RPBE//rev-vdW-DF2 predicts that the reaction Zn(C2H5)Cl* → ZnCl* + C2H5* on Ir(111) has an E_TS relative to the gas-phase reactant of 0.13 eV.